compound  symmetry  functional  enthalpy of formation [eV per atom]
CrTiO4  No. 12  r²SCAN+U  -2.6
Hg3SiTe2F6  No. 12  r²SCAN+rVV10  -2.0
Cs2RbUS4  P2/m  r²SCAN+rVV10  -1.6
MoMn2PtN  No. 123  r2SCAN meta-GGA  -0.5
helvite (Be3Mn4Si3O12S)  -  r²SCAN+U  -2.7
Nb11Co4Ir9  No. 65  r2SCAN meta-GGA  -0.4
C10H10N4PtS4  P-1  r²SCAN+rVV10  0.0
V8Ga2C3N3  No. 164  r2SCAN meta-GGA  -0.8
Rb3KO2  No. 12  r²SCAN+rVV10  -1.1
FeInNpO6  No. 102  r²SCAN+U  -2.4
CsCO2F  P21/m  r2SCAN meta-GGA  -2.0
Fr3CrH6  No. 225  r2SCAN meta-GGA  -0.2
C16H10Cl4O6Zn  P-1  r²SCAN+rVV10  -0.4
Nb4MoRh5  No. 47  r2SCAN meta-GGA  -0.4
Ba3Sr7In4  C2/m  r2SCAN meta-GGA  -0.3
AlRhF6  R-3  r2SCAN meta-GGA  -2.8
Y2NiIr2  No. 71  r2SCAN meta-GGA  -0.7
Ba3Au4Zn7  C2/m  r2SCAN meta-GGA  -0.4
Mg2RuB6  No. 55  r2SCAN meta-GGA  -0.3
Ag5Al2  No. 71  r2SCAN meta-GGA  0.0
SrPdAl3  No. 107  r2SCAN meta-GGA  -0.6
Mg2Pt3Si  No. 166  r2SCAN meta-GGA  -0.9
Ba5Pb3  I4/mcm  r2SCAN meta-GGA  -0.7
Zr2Rh2Sn  No. 127  r2SCAN meta-GGA  -0.8